Simulation summary

With r2SCAN+rVV10, we obtain for Mg$_{12}$CTe$_8$Se$_4$ in P1 (non-spin-polarized) a ΔH$_f$ of -0.90 eV atom⁻¹.

Calculations on manganese gallium tin carbide (Mn$_6$GaSnC$_2$) in P4/mmm with DFT (r2SCAN) (remark: 69% if the elements aren't told apart) yield a largest {hkl} Wulff area fraction of 45 %.

With DFT (r2SCAN), we obtain for gallium hafnium nitride (GaHf$_6$N$_4$) in Cmcm an E$_{surf}$ for the lowest-energy termination of the most easily formed face in the N-rich limit of 1.82 J/m^2 and a WF of the most easily formed facet in its most stable termination at the nitrogen-rich chemical potential limit of 3.93 eV.

Calculations on magnesium vanadium oxide (Mg$_2$V$_3$O$_8$) in P6$_3$mc with r2SCAN+U yield a mean atomic volume of 10.5 Å³ per atom.

With DFT (r2SCAN), we obtain for copper manganese aluminum oxide (Cu$_8$MnAl$_7$O$_{16}$) in C2/m a Debye-averaged speed of sound of 4.24 km s⁻¹, a maximum sound velocity over all directions of 10.52 km s⁻¹, a slowest speed of sound in any crystal direction of 2.73 km s⁻¹, an acoustic impedance Z (polycrystal) of 38.9 MRayl and a κ$_{min}$ (Cahill, 300 K) of 1.40 W m⁻¹ K⁻¹.

With DD-RSH-CAM with spin-orbit coupling, we obtain for InSbSe in Pm a theoretical E$_g$^dir − E$_g$ (DD-RSH-CAM) of 0.26 eV.

Calculations on Na$_3$GeTaSi$_3$O$_{12}$ in Ia$\bar{3}$ (element: Si) with an NMR calculation (GIPAW in r2SCAN-L) yield a max. shielding span Ω(²⁹Si) of 47 ppm.

With r2SCAN+rVV10, we obtain for strontium nitride (Sr$_3$N$_2$) in Ia$\bar{3}$ a shear modulus G of 24 GPa and a Young modulus of 62 GPa.